Calculated properties

At the HSE level, a vacancy of S beside a vacancy of S in the same plane in free-standing monolayer 1T-PtS2 (remark: may be a broken-symmetry spin state; such sites, shapes and spins missed their lab check) shows a net spin magnetic moment (q = -2) of 0.0 Bohr magnetons. According to detailed balance with unit sticking on RPBE//rev-vdW-DF2, the Al(CH3)3/Mo(111) adsorption system (remark: the same calculation in rev-vdW-DF2 missed its lab check on binding energies; some starts fell apart, so it may be short-lived) has a log10 of the desorption rate constant in s⁻¹ at 200 °C of -0.2, a log10 of the desorption rate constant in s⁻¹ at 300 °C of 3.1 and a log10 of the desorption rate constant in s⁻¹ at 400 °C of 5.5. At the transition-state theory on optB88-vdW//r2SCAN+rVV10 level, (1-ethyl-1,4-cyclohexadiene)(ethylbenzene)ruthenium adsorbed on a full inhibitor layer of acetylacetone (enol) (bound by Hacac → C5H7O2* + ½ H2; 3.4 per nm²) on TiN (100), bare (1.78 nm² cell, gas at 10 Pa) (remark: not checked against measurements; with estimated vibrations) shows a log10 of the equilibrium site occupancy (fraction of sites) by the intact molecule at 250 °C, neglecting reactions of -7.5. At the ωB97M-V//ωB97X-D3(BJ) level, the gas-phase dissociation AlF3(thf) → AlF2(thf) + F (thf: tetrahydrofuran) (remark: not checked against measurements) shows a ΔE_diss(0 K) of 7.24 eV. At the RPBE//rev-vdW-DF2 level, Al(N(CH3)2)(acac) adsorbed on Al-terminated θ-CuAl2(001) (acac: acetylacetonate) (remark: the same calculation in rev-vdW-DF2 missed its lab check) shows a ΔE_f (vs. Al(s), CH4(g), H2O(g), NH3(g), H2(g)) of 6.24 eV. At the PBE0-D3(BJ)//ωB97X-D3(BJ) level, the gas-phase dissociative electron attachment e⁻ + PH(NMe2) → PH + NMe2⁻ (remark: not checked against measurements) shows a thermochemical reaction threshold ΔE(0 K) of 2.48 eV. According to DD-PBE0 on r2SCAN+rVV10 geometries, Sn-doped rutile TiO2 (1 Sn replacing Ti in 8 formula units) ((110) film clamped to the lattice of IrO2, space group P1) (remark: not checked against measurements) has a computed E_gap of 3.32 eV. At the HSE06 on r2SCAN geometries level, an O atom (neighbours Ga at 1.89 Å (which has 5 O), Ga at 1.89 Å (4 O), Ga at 1.92 Å (3 O); 2.62 Å from the defect) at an O vacancy holding one H (charge 0; as H on metal; the missing O was bonded to 3 Ga; nearest metals Ga at 1.3 Å, Ga at 1.7 Å, Ga at 2.8 Å, Ga at 3.3 Å and Ga at 3.5 Å) in non-crystalline Ga-Zn oxide of metal composition Ga:Zn = 5:1 (remark: a learned potential made the glass; this form is never the stable one in HSE06) shows a s-projected atomic spin population (PAW sphere) of 0.005 electrons and a p-orbital spin population in the atom's PAW sphere of 0.044 electrons. According to r2SCAN-D4/SMD//B3LYP-D4, the aqueous cleavage of the Si-O bond of Si(OH)F2-OSiH3 (a cluster model of SiO2) by NH3 (3 further explicit waters, etchant at 1 mol/L, associative path) (remark: this method missed its lab check; the change with temperature is unreliable) has a log10 of the Eyring rate constant per bond (s⁻¹) at 80 °C and 1 M etchant of 2.2. At the HISS level, the germanium self-interstitial (Ge(i)) in diamond-cubic germanium (net spin 0 μB at charge +2 and 1 μB at charge +1) (remark: one charge is never the lowest (negative U); from an extrapolated curve; such values missed their lab check) shows a relaxation energy in charge state +1, from the equilibrium geometry of charge state +2 of 0.62 eV. At the ωB97X-D3(BJ) level, gaseous BiI2⁻ (triplet, anion of: bismuth diiodide) shows a zero point energy (ZPE) of 0.017 eV. At the DD-r2SCAN level, W on Sn's site in rutile SnO2 (P42/mnm) (in its lowest form at each charge) (remark: not checked against measurements) shows an Ω_rel for q = +1 with E_F at the valence-band maximum of -3.6 Å³ and a relaxation volume of the defect with charge +1, electron chemical potential at the CBM of 5.0 Å³. At the harmonic transition-state theory on RPBE//rev-vdW-DF2 level, the elementary step PH* → H* + P* on the Si-terminated (011) facet of IrSi (indexed in the cell with b < a < c) shows a log₁₀ of the forward rate constant k_f (s⁻¹) at 200 °C of 9.7, a log₁₀ of the forward rate constant k_f (s⁻¹) at 300 °C of 10.3, a log₁₀ of the forward rate constant k_f (s⁻¹) at 400 °C of 10.7 and a log₁₀(k_−1/s⁻¹), reverse step, per site with θ = 1 for each reacting adsorbate, T = 300 °C of 10.6. According to HSE06-D3(BJ)//r2SCAN+rVV10, the reaction C2H2N3* + H2 → triazole + H* at a full inhibitor layer of 1,2,4-triazole (bound by triazole + OH* → C2H2N3* + H2O; 3.4 per nm²) on amorphous SiO2 with 4.1 OH per 100 Å² of surface (1.45 nm² cell) (remark: r2SCAN+rVV10 missed its lab check on layers' densities and losses; one patch of a glass that a learned potential made; the slab has a lower form) has an E_a from the adsorbed state of 1.36 eV, a saddle-point energy relative to the isolated reactants of 1.23 eV, a reaction energy to the adsorbed products, relative to the separated reactants of -0.12 eV, an overall reaction energy, separated reactants to separated products of 0.60 eV and an energy required to desorb the gaseous product of 0.73 eV. According to r2SCAN+rVV10, perovskite CaTiO3 with 1 Ca vacancy and 1 O vacancy in 8 formula units (lowest arrangement found, stress-free, space group P1, pseudocubic axes a ≤ b ≤ c) (remark: this method missed its lab check; functionals give different space groups; the cell is polar, so this may be a frozen ferroelectric's response) has a frequency of the soft mode polarized along a of 97 cm^-1, an ω_soft (E ∥ b) of 237 cm^-1, an ω_soft (E ∥ c) of 94 cm^-1, a soft-mode share of the a-axis lattice permittivity of 0.11, a fraction of the b-axis ionic permittivity due to the soft mode of 0.13 and a relative weight of the soft mode in the phonon part of the permittivity (E ∥ c) of 0.60. According to r2SCAN+rVV10, the reaction SiCl2(g) → SiCl2* (addition to dangling bonds; the Si atom bridges the two sites) at the two atoms of one dimer (bare Si and bare Si) on otherwise Cl-passivated Si(001)-2×1 surface (2.36 nm² cell) has a change in zero-point energy from the separated reactants to the product of 0.07 eV. At the LAK on r2SCAN geometries level, an O atom (bonded to 1 In, 1 Ga and 1 Zn; 3.43 Å from the defect) at interstitial H (charge -1; as H on metal; nearest metals In at 1.7 Å, In at 2.1 Å, Zn at 2.5 Å, In at 3.2 Å and In at 3.4 Å) in amorphous In-Ga-Zn oxide (In:Ga:Zn = 2:1:1) (remark: such values missed their lab check; a learned potential made the glass; usually not the lowest form at this charge; includes a lasting rearrangement of the glass; the sign means little, as η is near 1) shows a ¹⁷O quadrupole coupling constant (C_Q) of 3.67 MHz. At the r2SCAN+rVV10 level, wurtzite GaN with Be on 25% of the cation sites and Si on 25% of the cation sites (stress-free, one quasi-random Ga24Be12Si12N48 cell) shows an average Born effective charge of Ga perpendicular to the c axis of 2.61 e, a mean Born dynamical charge of Ga along [0001] or [001] (c axis) of 2.75 e, an average Born effective charge of Be perpendicular to the c axis of 1.83 e, a mean Born dynamical charge of Be along [0001] or [001] (c axis) of 1.89 e, an average Born effective charge of Si perpendicular to the c axis of 3.14 e and a mean Born dynamical charge of Si along [0001] or [001] (c axis) of 3.29 e. At the HSE06 ΔSCF on r2SCAN geometries level, an O atom (neighbours Ga at 1.87 Å (which has 5 O), In at 2.06 Å (5 O), In at 2.22 Å (5 O); 2.8 Å from the defect) at an O vacancy holding two H (charge 0; as two H on metals; the missing O was bonded to 1 In and 2 Ga; nearest metals Ga at 1.6 Å, In at 2.2 Å, Ga at 2.5 Å, Zn at 2.9 Å and Ga at 3.6 Å) in InGaZnO4 in a low-density amorphous state at 5.53 g/cm³ (remark: not checked against measurements; a learned potential made the glass) shows a ΔBE(O 1s) relative to the O mean in the defect-free film of -0.44 eV. According to HSE06//r2SCAN+rVV10, β-Si3N4(0001) precovered with 6.0 F nm⁻² and 6.0 NH nm⁻², with a further 2.7 HF nm⁻² adsorbed (1.50 nm² cell) (remark: a rebuilt layer, which a real surface needn't reach) has a vacuum-level shift ΔE_vac from the unmodified surface, with the slab-interior potential as reference of -0.03 eV. At the harmonic transition-state theory on r2SCAN+rVV10//rev-vdW-DF2 level, the reaction HF* → F* + H* on Ir(111) precovered with 13.6 F per nm² (1.03 nm² cell) (remark: the same calculation in rev-vdW-DF2 missed its lab check on clean surfaces' barriers; only an estimate, as no saddle converged; may be too fast, as any rise to the separated fragments isn't counted; a reactant or product has no intact minimum) shows a log₁₀(k_−1/s⁻¹), reverse step, per site with θ = 1 for each reacting adsorbate, T = 300 °C of 4.0. At the r2SCAN with HSE06 band edges level, N on O's site in ceria (CeO2) (Fm-3m) (remark: r2SCAN misplaces the host's 4f levels; the host's gap may be too narrow; this method missed its lab check) shows an ε(4+/2+) − E_v of 1.37 eV and an E_c − ε(4+/2+) of 2.26 eV. According to rev-vdW-DF2, the surface reaction RuO3(OH)_ads → RuO3_ads + OH_ads on RuAl(100), Al termination (remark: this method puts whole depositions too far uphill) has a Δ_rE for separately adsorbed species of 0.02 eV. At the PBEsol on r2SCAN geometries level, one impact of a neutral 6.8 eV Xe atom on bare Pt(111) slab (incident at 45° from the normal, on a line that passes 1.17 Å from Pt at the top and 1.94 Å from Pt at the top, slab at 0 K, at the moment of the greatest force on the projectile) (remark: not checked against measurements; one trajectory, not a mean) shows a potential energy relative to the slab at rest and the projectile at infinity of 2.48 eV.